crystal	system	functional	remark	lower limit of log10 of the uptake rate on H-terminated Si over that on SiO2 (400 °C)	lower limit of log10 of the uptake rate on H-terminated Si over that on SiO2 (500 °C)	lower limit of log10 of the uptake rate on H-terminated Si over that on SiO2 (600 °C)	upper limit of log10 of the uptake rate on H-terminated Si over that on SiO2 (400 °C)	upper limit of log10 of the uptake rate on H-terminated Si over that on SiO2 (500 °C)	upper limit of log10 of the uptake rate on H-terminated Si over that on SiO2 (600 °C)
Si(100)-(2×1), with one H on each dimer atom versus amorphous SiO2 with 4.1 OH per nm²	initial uptake of BCl3 with no inhibitor, precursor at 10 Pa	transition-state theory on HSE06-D3(BJ)//r2SCAN+rVV10 (no better than guessing on published processes)	r2SCAN+rVV10 missed its lab check on sticking probabilities; first steps on ideal surfaces, not a film's selectivity; one patch of a glass that a learned potential made; the limits are for a further step that takes 1 s or no time; the slab has a lower form; this approach missed its lab check on selectivity	-15.0	-14.2	-14.1	-5.3	-4.6	-4.0